DFT results

[HSE06+D3] Zn3BeSe4 (space group P-43m): calculated smallest direct band-gap energy E_g,dir = 3.15 eV, bandgap calculated with spin–orbit coupling (SOC) = 3.01 eV, volumetric mass density = 5.25 g/cm3, energy relative to competing phases = 20 meV/atom
[r2SCAN] Na2Au3Ga5 (space group Cmc21), neutral vacant Na site (Va_Na), Na-rich: E_form = 1.20 eV
[r2SCAN] CsCl-type LuCd (space group Pm-3m): ΔH_f = -0.33 eV atom⁻¹
[r2SCAN] SrPd2Zn3 (space group P6/mmm): magnetization M = 0.00 μ_B/atom
[r2SCAN] GdGaAl (space group P-6m2): elongation of the equilibrium crystal shape = 1, equilibrium crystal shape (ECS) flatness = 1.13, weighted surface energy γ̄ (Wulff shape) = 1.221 J/m2, ΔE_f (5 nm particle) = -0.414 eV atom⁻¹, sphericity of the Wulff shape = 0.93
[r2SCAN] Ni3Si (space group I4/mmm): V/N = 10.4 Å³/atom
[r2SCAN+rVV10] cubic BaPuO3: ΔH_f = -3.34 eV atom⁻¹; vs experiment: BaPuO3 (phase not stated): formation enthalpy = -1654.2 kJ/mol (single crystal, 298 K, calorimetry)
[r2SCAN] Ga2SbP (space group P-4m2), (113) surface: specific surface energy = 0.65 J/m2
[the study of adsorption in HSE06+D4 (starting from r2SCAN's structures)] LaPt2Al2 (space group P4/nmm), (112) surface: oxygen adsorption energy E_ads at the HSE06-D4 level = -2.09 eV
[r2SCAN+rVV10] 2H-NbSe2: E_exf = 22.58 meV/Å^2, non-dispersion part of the exfoliation energy = 4.6 meV/Å^2
[r2SCAN] Ca5Au4 (space group P21/c), (100) surface: specific surface energy = 0.64 J/m2
[the study of a defect (r2SCAN, against HSE06's band edges)] AgBS2 (space group I-42d), Bi-on-S substitution (Bi_S): defect formation energy E_f (E_F at midgap, most favorable chemical potentials) = 3.24 eV